Simulation summary

At the transition-state theory on ωB97M-V//r²SCAN+rVV10 level, the reaction C3H9Si* + H2O → C3H10OSi + H* at a full inhibitor layer of chlorotrimethylsilane (bound by SiMe3Cl + H* → SiC3H9* + HCl; 2.5 per nm²) on OH-terminated amorphous HfO2 (6.7 OH nm⁻²) (cell footprint 1.19 nm², gas pressure set to 10 Pa) (remark: r2SCAN+rVV10 missed its lab check on layers' densities and losses; one patch of a glass that a learned potential made; with estimated vibrations) shows a log10 of the rate constant from the adsorbed state in s⁻¹ at 250 °C of -8.0.
At the transition-state theory on optB88-vdW//r²SCAN+rVV10 level, the reaction MoCp2H2 → C10H11Mo* + H* (by C-H scission; MoCp2H2 = bis(cyclopentadienyl)dihydridomolybdenum) at a full inhibitor layer of acetic acid (bound by AcOH → C2H3O2* + ½ H2; 7.4 per nm²) on clean W(110) (cell footprint 1.48 nm², gas pressure set to 10 Pa) (remark: not checked against measurements; from a constrained structure, not a true saddle; with estimated vibrations) shows a log10 of the rate constant from the adsorbed state in s⁻¹ at 250 °C of -63.1.
At the transition-state theory on optB88-vdW//r²SCAN+rVV10 level, the reaction O-H* + RuO4 → O-RuO3(OH)* at a full inhibitor layer of butyltrihydroxysilane (bound by Si(nBu)(OH)3 + H* → SiC4H11O2* + H2O; 2.8 per nm²) on OH-terminated amorphous SiO2 (4.1 OH nm⁻²) (cell footprint 1.45 nm², gas pressure set to 10 Pa) (remark: not checked against measurements; one patch of a glass that a learned potential made; the slab has a lower form; with estimated vibrations) shows a log10 of the rate constant from the adsorbed state in s⁻¹ at 250 °C of -1.8.
At the transition-state theory on optB88-vdW//r²SCAN+rVV10 level, the reaction [C5H7O2]* + Hf(NEtMe)4 → NEtMe* + [C5H7O2]Hf(NEtMe)3 (Hf(NEtMe)4 = tetrakis(ethylmethylamido)hafnium) at a full inhibitor layer of acetylacetone (enol) (bound by Hacac + NH2* → C5H7O2* + NH3; 3.4 per nm²), less one molecule per cell, on amorphous Si3N4 with 4.3 NH2 and 4.3 NH per 100 Å² of surface (cell footprint 1.16 nm², gas pressure set to 10 Pa) (remark: not checked against measurements; crowded by its periodic images; from a constrained structure, not a true saddle; its edge-sharing tetrahedra may be unusually reactive; one patch of a glass that a learned potential made; the slab has a lower form; with estimated vibrations) shows a log10 of the rate constant from the adsorbed state in s⁻¹ at 250 °C of -25.6.
At the transition-state theory on ωB97M-V//r²SCAN+rVV10 level, the reaction O-H* + Ru(EtCp)2 → O-Ru(EtCp)* + EtCpH (Ru(EtCp)2 = bis(ethylcyclopentadienyl)ruthenium) at a full inhibitor layer of bis(dimethylamino)dimethylsilane (bound by SiMe2(NMe2)2 + H* → SiC4H12N* + C2H7N; 3.1 per nm²) on amorphous Ta2O5 with 4.7 OH per nm² (1.27 nm² cell, gas at 10 Pa) (remark: not checked against measurements; from a constrained structure, not a true saddle; one patch of a glass that a learned potential made; the slab has a lower form; with estimated vibrations) shows a log10 of the rate constant from the adsorbed state in s⁻¹ at 250 °C of -49.8.
At the transition-state theory on rev-vdW-DF2//r²SCAN+rVV10 level, the reaction Hf(OiPr)4 → Hf(OiPr)3* + OiPr* (Hf(OiPr)4 = tetraisopropoxohafnium) on clean Cu(111) (cell footprint 1.48 nm², gas pressure set to 10 Pa) (remark: this method missed its lab check on sticking probabilities) shows a log10 of the rate constant from the adsorbed state in s⁻¹ at 250 °C of 6.1.
According to transition-state theory on rev-vdW-DF2//r²SCAN+rVV10, the reaction MoCl5 → MoCl4* + Cl* at a full inhibitor layer of butylphosphonic acid (bound by BuPO3H2 + OH* → PC4H10O3* + H2O; 4.5 per nm²), less one molecule per cell, on hydroxylated m-ZrO2(-111) slab carrying 4.5 bridging OH per nm² (cell footprint 1.33 nm², gas pressure set to 10 Pa) (remark: not checked against measurements; an unconfirmed saddle; the reference layer relaxed to a lower form; with estimated vibrations) has a log10 of the rate constant from the adsorbed state in s⁻¹ at 400 °C of -1.0.
According to transition-state theory on optB88-vdW//r²SCAN+rVV10, the reaction MoCl5 → MoCl4* + Cl* at a full inhibitor layer of acetic acid (bound by AcOH + OH* → C2H3O2* + H2O; 5.4 per nm²) on OH-terminated amorphous Al2O3 (7.2 OH nm⁻²) (cell footprint 1.11 nm², gas pressure set to 10 Pa) (remark: not checked against measurements; from a constrained structure, not a true saddle; one patch of a glass that a learned potential made; the reference layer relaxed to a lower form; the slab has a lower form; with estimated vibrations) has a log10 of the rate constant from the adsorbed state in s⁻¹ at 400 °C of -16.3.
At the transition-state theory on optB88-vdW//r²SCAN+rVV10 level, the reaction [C5H5N]* + Ru(tmm)(CO)3 → [C5H5N]Ru(tmm)(CO)2* + CO (Ru(tmm)(CO)3 = tricarbonyl(trimethylenemethane)ruthenium) at a full inhibitor layer of pyridine (bound by pyridine → pyridine*; 2.5 per nm²) on clean Ru(0001) (cell footprint 1.57 nm², gas pressure set to 10 Pa) (remark: not checked against measurements; an unconfirmed saddle; with estimated vibrations) shows a log10 of the rate constant from the adsorbed state in s⁻¹ at 250 °C of -3.6.
At the transition-state theory on optB88-vdW//r²SCAN+rVV10 level, the reaction C4H12NSi* + H2O → C4H13NOSi + H* at a full inhibitor layer of bis(dimethylamino)dimethylsilane (bound by SiMe2(NMe2)2 + H* → SiC4H12N* + C2H7N; 1.4 per nm²) on Cu2O(100) with 5.6 bridging OH per nm² (a model of copper's native oxide) (1.43 nm² cell, gas at 10 Pa) (remark: r2SCAN+rVV10 missed its lab check on layers' densities and losses; with estimated vibrations) shows a log10 of the rate constant from the adsorbed state in s⁻¹ at 250 °C of -4.2.
According to transition-state theory on ωB97M-V//r²SCAN+rVV10, the reaction Hf(MeCp)2Me(OMe) → Hf(MeCp)2(OMe)* + Me* (opening one of the surface's Si-Si bonds; Hf(MeCp)2Me(OMe) = methoxo(methyl)bis(methylcyclopentadienyl)hafnium) on H-terminated Si(100)-(2×1), one H per surface dimer atom (cell footprint 1.18 nm², gas pressure set to 10 Pa) (remark: r2SCAN+rVV10 missed its lab check on sticking probabilities; from a constrained structure, not a true saddle; with estimated vibrations) has a log10 of the rate constant from the adsorbed state in s⁻¹ at 250 °C of -1.7.
At the transition-state theory on optB88-vdW//r²SCAN+rVV10 level, the reaction EtOH → OEt* + H* (by O-H scission; EtOH = ethanol) on clean Pt(111) (cell footprint 1.07 nm², gas pressure set to 10 Pa) (remark: r2SCAN+rVV10 missed its lab check on sticking probabilities; its electronic state is in doubt; with estimated vibrations) shows a log10 of the rate constant from the adsorbed state in s⁻¹ at 250 °C of 5.7.